DFT results

In3GaAsSb3 [R3m, #160], cadmium-on-indium substitution (next to 3 As and 1 Sb), 1-in-12 replacement / r2SCAN+SOC / substitution energy: 0.45 eV
Ca2ScRh7P3 [I-4m2, #119], yttrium-on-calcium substitution, 1-in-4 replacement / MS-B86bl (remark: doubtful: it includes the strain energy of another functional's geometry) / substitution energy: -1.35 eV
H-phase Ti2AlC, cadmium-on-titanium substitution, 1-in-16 replacement / LDA (remark: doubtful: it includes the strain energy of another functional's geometry) / substitution energy: 3.75 eV
4H-ZnS, lead-on-zinc substitution (site 1 of 2), 1-in-16 replacement / PET-OMat-S+D3(BJ) (machine-learned potential) / substitution energy: 2.06 eV
Ca6Sn2NS [Fm-3m, #225], strontium-on-calcium substitution, 1-in-18 replacement / r2SCAN / substitution energy: 0.25 eV
Mg3Ge2 [P4_32_12, #96], indium-on-germanium substitution, 1-in-16 replacement / PBEsol / substitution energy: 0.32 eV
VWCr2 [P4/mmm, #123], tantalum-on-tungsten substitution, 1-in-8 replacement / optB86b-vdW (remark: doubtful: it includes the strain energy of another functional's geometry) / substitution energy: 0.10 eV
alpha-PbO2 [Pbcn], Al substituting for Pb, 1 in 8 / r2SCAN / substitution energy: -3.47 eV